amorphous Si3N4 surface with 4.3 NH2 nm⁻² and 4.3 NH nm⁻², benzoic acid adsorbed, 1.16 nm² periodic slab model
functional: r2SCAN+rVV10
remark: one patch of a glass that a learned potential made; the slab has a lower form
closest H···N contact, H of the molecule to N of the surface: 1.52 Å
closest O···H contact, O of the molecule to H of the surface: 1.91 Å
percentage elongation of the most stretched O-H bond of the adsorbate: 11 %
q_Bader of the adsorbed molecule: -0.10 e

B-doped wurtzite AlN with B on 16.7% of cation sites, (0001) film, +1% epitaxial strain, one Al40B8N48 SQS supercell, single-domain state
functional: LDA
remark: not checked against measurements
elastic stiffness coefficient c11 (Voigt notation): 408 GPa
elastic stiffness coefficient c12 (Voigt notation): 137 GPa
elastic stiffness coefficient c13 (Voigt notation): 122 GPa
elastic stiffness coefficient c33 (Voigt notation): 372 GPa
elastic stiffness coefficient c44 (Voigt notation): 131 GPa

amorphous ternary oxide containing gallium and zinc in a mole ratio of 2 to 1, O atom (bonded to 3 Ga; 3.64 Å from the defect) at interstitial H (charge -1; as a hydroxyl; nearest metals Ga at 2.4 Å, Ga at 2.4 Å, Ga at 2.5 Å, Ga at 2.5 Å and Ga at 2.6 Å)
functional: r²SCAN
remark: such values missed their lab check; a learned potential made the glass; metals trap two of the electrons, and in HSE06 such forms are almost never as stable as charge +1; the sign means little, as η is near 1
electric quadrupole coupling constant C_Q of the O-17 nucleus: -4.79 MHz
quadrupolar asymmetry: 0.95

fcc Rh(111) with 14.0 O atoms per nm², deposited at random and annealed, mean of 2 samples, 100 Å² surface cell
functional: LAK + Boltzmann transport
remark: the same calculation in r2SCAN missed its lab check; some of the deposited atoms didn't stay
1 - p (0 for a specular surface): 0.887
(ρ − ρ_bulk)·d per surface of a thick film: 4.59 μΩ cm nm

antipolar o-phase of ZrO2 with space group P 2_1/b 2_1/c 2_1/a (Pbca), polar-phase (001) in-plane lattice, ε∥ = -2%, this phase in its lowest-energy epitaxial orientation
functional: PBEsol
remark: not checked against measurements
total energy difference with respect to the Pca2_1 ferroelectric film: -39.1 meV per formula unit

second transition state in the aqueous cleavage of the Si-C bond of Si(OH)3-CH2Cl (a cluster model of a low-k film, as made or after a plasma) by HF2⁻, 3 further explicit waters, etchant at 1 mol/L, associative path; at this point: Si-C breaks and 3 H transfers
functional: B3LYP-D4/C-PCM
length of the Si–C bond to the leaving group: 2.757 Å
magnitude of the imaginary frequency ν‡: 382 1/cm

amorphous SiBCN with 8% H (modelled as Si28B24N54C8H10), reaction B-C + H2O → B-OH + H-C of one molecule with one B-C bond, at one 1.42 Å bond picked for a low transition state, with the attacked B bonded to 1 N and 1 C, and the leaving C to 1 B and 2 Si at angles of 117° and 125° to the bond
functional: r2SCAN+rVV10
remark: this method missed its lab check on reaction energies; the glass is a bond-switching model; this glass's gap and easiest reactions may be those of defects; the molecule splits at another bond first; the attacked bond doesn't fully break
product-state energy with the free molecule plus empty glass as the zero of energy (negative = more stable): -2.14 eV

P42/mnm SnO2 with [Ti_Sn] = 1.1×10²¹ cm⁻³ (4.17% of Sn sites), non-SOC calculation, ordered array of neutral impurities, host at its undoped r2SCAN lattice constants
functional: LAK on r2SCAN geometries
remark: not checked against measurements
dopant-induced VB edge shift (host-core reference): 0.038 eV
fraction of spectral weight preserved at the valence band edge: 99 %
Ti contribution to the valence band maximum: 0.0 %
dopant-induced CB edge shift (host-core reference): 0.135 eV
remaining spectral weight at the bottom of the conduction band: 95 %
Ti character at the bottom of the conduction band: 0.8 %

bare W(110), reaction Mo(NtBu)2(NMe2)2 → Mo(NtBu)(NMe2)2* + NtBu* (Mo(NtBu)2(NMe2)2 = bis(tert-butylimido)bis(dimethylamido)molybdenum) at a full inhibitor layer of butanal (bound by butanal → C4H7O* + ½ H2; 4.0 per nm²), less one molecule per cell,, 1.48 nm² cell
functional: r2SCAN+rVV10
remark: not checked against measurements; an unconfirmed saddle; its electronic state is in doubt
energy of the transition state with respect to the separated reactants: 1.11 eV
Ea from the adsorbed state: 2.20 eV
change in transition-state energy on inhibition, inhibited minus uninhibited, most favourable site on each surface: 6.29 eV

gas-phase dissociation V(NEtMe)2⁺ → V(NEtMe) + NEtMe⁺ (rearranged)
functional: ωB97M-V//ωB97X-D3(BJ)
remark: not checked against measurements
energy of dissociation at 0 K: 2.70 eV

clean (100)-oriented TiN surface, pinacolborane adsorbed, 1.16 nm² periodic slab model
functional: r2SCAN+rVV10
Δμ per cell on adsorption (positive for positive end outward): 0.18 e Å
adsorption-induced change in work function, ΔW: -0.32 eV
ZPE correction to E_ads: 0.01 eV
harmonic ΔS of adsorption at 250 °C and 1 bar: -197 J/(mol K)

Pca2₁ HfO2 with 12.5% La on cation sites, compensated by vacancies on 3.12% of O sites, σ = 0, single SQS configuration, Hf28La4O62
functional: PBEsol
average clamped static dielectric constant: 25.1
static dielectric constant for E ∥ a (long axis), clamped cell: 23.3
b-axis static k value at fixed strain: 25.6
clamped static relative permittivity along the polar axis c: 26.5

Si(110)–H surface, band of the Si-H stretch of SiH bonded to Ge and two Si (one mode per cell) at the reacting site before the step H* + H* → H2(g) (at two bonded surface atoms (Ge-H and Ge-H)), slab model with a cell area of 1.3 nm²
functional: r2SCAN+rVV10
average length of the bonds undergoing the stretching vibration: 1.494 Å
bond-parallel Cartesian force constant k∥ between the two bonded atoms: 15.9 eV/Å²

low-density a-InGaZnO4 model with ρ = 5.53 g·cm⁻³, Zn atom (bonded to 4 O; 3.95 Å from the defect) at an O vacancy holding one H (charge +1; as H on metal; the missing O was bonded to 3 In and 1 Ga; nearest metals Ga at 1.9 Å, In at 2.3 Å, In at 2.4 Å, In at 2.5 Å and In at 3.0 Å)
functional: LAK on r2SCAN geometries
remark: such values missed their lab check; a learned potential made the glass
C_Q (e²qQ/h) of ⁶⁷Zn: -24.2 MHz

Al-Sc compound Al3Sc (Pm-3m), Pd impurity, chemical-potential range limited by precipitation of the pure elements or by vacancies forming spontaneously, without other compounds as competing phases
functional: r²SCAN
remark: this method missed its lab check
Al-rich equilibrium activation enthalpy of diffusion via V_Al, with its most stable site as the zero of energy: 2.91 eV
equilibrium activation energy for diffusion by the Al vacancy mechanism, relative to its most stable site (Sc-rich limit): 2.26 eV

reactant complex of the gas-phase ligand exchange WH2Cp2 + AlH3 → WH3Cp + AlH2Cp, in the singlet electronic state
functional: ωB97X-D3(BJ)
W-C bond length (bond that breaks during the reaction): 2.25 Å
Mayer bond order of the reaction's scissile W–C bond: 2.49
Al-H bond length (bond that breaks during the reaction): 1.62 Å
Mayer bond order of the reaction's scissile Al–H bond: 0.94
W–H separation for the bond created by the reaction: 3.56 Å
Mayer bond order (MBO) of the W–H bond created during the reaction: 0.00

the gas-phase dissociation SnMe3(NSi2H6)⁺ → SnMe3 + NSi2H6⁺ (rearranged)
functional: ωB97M-V//ωB97X-D3(BJ)
remark: not checked against measurements
energy of dissociation at 0 K: 1.19 eV

B-doped wurtzite AlN with B on 8.33% of cation sites, (0001) film, εxx = εyy = +1%, single SQS cell (Al44B4N48)
functional: r2SCAN+rVV10
remark: this method missed its lab check
ε∞ (E ⊥ c): 4.30
electronic dielectric constant along [0001]: 4.46

amorphous SiO2 with 4.1 OH per 100 Å² of surface, reaction O-H* + Ru(PhEt)(Et-chd) → O-Ru(PhEt)(Et-chd·H)* (Ru(PhEt)(Et-chd) = (1-ethyl-1,4-cyclohexadiene)(ethylbenzene)ruthenium) at a full inhibitor layer of acetic acid (bound by AcOH + OH* → C2H3O2* + H2O; 3.4 per nm²), less one molecule per cell,, 1.45 nm² periodic slab model
functional: rev-vdW-DF2//r2SCAN+rVV10
remark: not checked against measurements; a spectator ligand has slipped on or left its metal; one patch of a glass that a learned potential made; the slab has a lower form
ΔEr for forming the adsorbed products from the non-interacting reactants: 0.29 eV

gaseous PCl2(NEt2), name: dichloro(diethylamino)phosphine
functional: PBE0-D3(BJ)//ωB97X-D3(BJ)
remark: not checked against measurements
vertical ionization potential: 8.90 eV
electron affinity (adiabatic): 0.85 eV
anion vertical detachment energy: 3.11 eV

alpha-Ga2O3, interstitial hydrogen, charge state +1, free-carrier scattering neglected, defect concentration 1 × 10²⁰ cm⁻³, directionally averaged
functional: HSE06 (partly with r2SCAN force constants) + T-matrix and Boltzmann transport
remark: the same calculation in r2SCAN missed its lab check on dopants that give free carriers; the defect's scattering is probably a little low
lattice contribution to the thermal conductivity at 200 K: 22.6 W m⁻¹ K⁻¹
lattice contribution to the thermal conductivity at 400 K: 10.1 W m⁻¹ K⁻¹
lattice contribution to the thermal conductivity at 600 K: 6.73 W m⁻¹ K⁻¹

wurtzite ZnO (P63mc), Ru on Zn's site, charge +2
functional: r²SCAN
remark: such values missed their lab check, which had only other elements
initial-state Zn 2p core-level binding-energy shift relative to the perfect crystal, averaged over 3 atoms 3.0 Å from the defect center: 1.02 eV
initial-state Zn 2p core-level binding-energy shift relative to the perfect crystal, averaged over 3 atoms 3.3 Å from the defect center: 1.03 eV
initial-state Zn 2p ΔBE referenced to the defect-free host (1 atom, distance to defect center 3.4 Å, algebraic minimum over 2 nonequivalent sites at that distance): 0.70 eV
initial-state Zn 2p core-level binding energy shift relative to the pristine crystal, averaged over 3 atoms at 3.4 Å from the defect center (higher value of 2 inequivalent site types at that distance): 1.02 eV
initial-state Zn 2p BE shift vs. pristine bulk (one atom, 5.3 Å from defect center): 1.56 eV

CH3C(C)NCHCHN adsorbed on Al/Ni-terminated NiAl(110)
functional: RPBE//rev-vdW-DF2
remark: the same calculation in rev-vdW-DF2 missed its lab check
E_form (ref. CH4(g), NH3(g), H2(g)): 8.66 eV

W(CO)6 on the OH/H-terminated Si0.5Ge0.5(100) surface (OH on each dimer's Si, H on its Ge, on alternate sides of the row), undissociated, 0.82 molecules/nm²
functional: r2SCAN+rVV10
remark: one random arrangement of the alloy
shortest hydrogen bond donated by surface O-H groups, H···O distance: 2.24 Å